Calculated properties

P213 FeSi(110) on P21/c As2Se3(010) | r²SCAN+rVV10 with HSE06 band edges | valence offset (film less substrate) 0.206 eV | conduction offset (film less substrate) -0.303 eV
Pnma CaSc2O4(001) on I4/mmm Ca4As2O(001), fit 2 | r²SCAN+rVV10 with HSE06 band edges | valence offset (film less substrate) -3.80 eV | conduction offset (film less substrate) -0.463 eV
rhombohedral Ga2O3 (0001) deposited on orthorhombic LiB3O5 (210) | r²SCAN+rVV10 with HSE06 band edges | valence offset (film less substrate) 1.00 eV | conduction offset (film less substrate) -2.78 eV
trigonal CaCd2P2 (0001) deposited on cubic InP (111)A, lattice match 2 | r²SCAN+rVV10 with HSE06 band edges | valence offset (film less substrate) -0.0405 eV | conduction offset (film less substrate) 0.196 eV